Calculated properties

Compound  Case  Functional  Remark  Result
SiHCl$_{2}$ on silicon-terminated tetragonal MoSi$_{2}$(112) with a pre-existing (CH$_{3}$)$_{3}$CN coverage of 2.4 per nm²  1.65 nm² cell  rev-vdW-DF2  the layer rearranges into a higher form than its reference, and a lower one may exist  shortest Si-Si bond length at the adsorbate/surface interface 2.38 Å; maximum Cl-Si bond length within the adsorbate 2.11 Å; length of the Si–H bond in the adsorbed state 1.49 Å
SiF adsorbed on Si-terminated tetragonal WSi2(112) precovered with 4.8 Cl per nm²  1.24 nm² cell  rev-vdW-DF2  -  shortest Si-Si bond length at the adsorbate/surface interface 2.35 Å; d$_{min}$(Si–W), adsorbate Si to surface W 2.81 Å; length of the F–Si bond in the adsorbed state 1.61 Å